Calculated properties

When V_O near the interface of an amorphous Al2O3 layer on bixbyite In2O3(001) (depth into In2O3 (bixbyite) from interface 1: 0.0 Å) is calculated with r2SCAN (remark: one site in one model; a metastable level in HSE06; the same calculation in HSE06 missed its lab check), the E(+1/0) − EV in bixbyite In2O3 is 1.20 eV.